Computed values

With HSE06, we obtain for Pb3ZnSTe2Se in Pm (+2.4% uniaxial strain along [001]) a longest S bond length in the first coordination shell of 2.839 Å and a mean lateral strain ε_lat of -0.667 %. With HSE06+D3, we obtain for monoclinic SiSSe in C2/m, #12 (-1.5% biaxial strain in the (001) plane) a longest S bond length in the first coordination shell of 2.125 Å and a strain perpendicular to the (001) plane of 0.310 %. With r2SCAN+D3(BJ), we obtain for monoclinic HfZr₂S₂Se₂Te₂ in Cm, #8 (+2.4% biaxial strain in the (001) plane) a longest S bond length in the first coordination shell of 2.599 Å and a strain perpendicular to the (001) plane of -1.125 %. With HSE06, we obtain for triclinic NaAgHgGeSSe₃ in P1, #1 (+2% biaxial strain in the (010) plane) a longest S bond length in the first coordination shell of 2.701 Å and a strain perpendicular to the (010) plane of -2.560 %.